First-principles data

MgCu₅S₃Se₃ (P3m1)
functional: DFT-PBEsol
V/N: 19 Å³ per atom